## OH-terminated amorphous HfO₂ (6.7 OH nm⁻²), S atom (in a molecule with no bond to the surface; bonded to 3 O and C) of intact adsorbed MeSO3H, areal coverage of 0.84 per square nanometer
r2SCAN ΔSCF on r2SCAN+rVV10 geometries results
remark: not checked against measurements; one small patch, and a learned potential made the glass; at best metastable, as a reacted form is lower
core-level S 2p3/2 binding-energy shift (relative to S bonded to 3 O and C in gaseous MeSO3H): -1.58 eV
initial-state part of the S 2p3/2 shift (relative to S bonded to 3 O and C in gaseous MeSO3H): -0.33 eV
final-state (screening) part of the S 2p3/2 shift (relative to S bonded to 3 O and C in gaseous MeSO3H): -1.25 eV

## low-cristobalite SiO₂(101) carrying 4.9 single (Q³) SiOH groups per 100 Å², reaction O-WF5* + MeOH → O-WF4(OMe)* + HF (co-reactant's ligand exchange; following O-H* + WF6 → O-WF5* + HF; the grafted W is bonded to one O of the surface), 1.63 nm² supercell
rev-vdW-DF2//r2SCAN+rVV10 results
remark: not checked against measurements
adsorption energy before reaction (negative if bound): -0.80 eV
reaction energy (from the separated reactants to the separated products): -0.25 eV
reaction energy (from the separated reactants to the adsorbed products, before desorption): -0.66 eV
desorption energy of the gaseous product: 0.41 eV